Simulation summary

Formula & Symmetry & experimental value & Method & Remark & Result \\
\hline
TaNbC2 & R3m & - & DFT-r2SCAN & - & σ$_{abs}$/V for a small spherical nanoparticle in water at λ = 400–700 nm 9.6 μm²/μm³; σ$_{abs}$/V for a small spherical nanoparticle in water at λ = 700–1350 nm 2.0 μm²/μm³ \\
tetragonal CdHg$_{2}$ & I4/mmm & - & DFT-r2SCAN & - & width of the hyperbolic frequency range 0.00 eV; ⟨ε$_{2}$^inter⟩ (800–2500 nm) 38 \\
monoclinic NiTeSe & Cm & NiTeSe (kitkaite, P-3m1): density = 7.22 g/cm³ (calculated from X-ray cell) & r2SCAN+rVV10 & elastically unstable & mass density 6.98 g/cm3 \\
cubic InRuCoHf & F-43m & - & DFT-r2SCAN & - & volume 15.9 Å^3/atom \\
monoclinic Ge$_{3}$MoF$_{9}$ & Cc & - & r2SCAN+U shifted to the HSE06 gap & - & n (λ = 589 nm, E nearly ⊥ bc) 1.67; real part of the refractive index for E ∥ b at 589 nm 1.68; n(589 nm) at 9° from c 1.71 \\
monoclinic Bi$_{2}$SrF$_{8}$ & C2/m & - & DFT-r2SCAN & - & average electron effective mass 1.30 m₀ \\
orthorhombic Lu(HSeO$_{3}$)(SeO$_{3}$)·2H$_{2}$O & P2$_{1}$2$_{1}$2$_{1}$ & - & r2SCAN+rVV10 & - & average Lu Bader charge 2.30 e; average H Bader charge 0.63 e; average Se Bader charge 2.10 e; average O Bader charge -1.21 e \\
rhombohedral W$_{3}$Lu$_{2}$Ba$_{6}$O$_{18}$ & R-3m & - & DFT-r2SCAN & - & modulus of elasticity in shear 63.9 GPa; Young's modulus (Y) 163 GPa; Poisson's ratio 0.28; mass density 7.91 g/cm3; B 122 GPa; universal anisotropic index 0.23 \\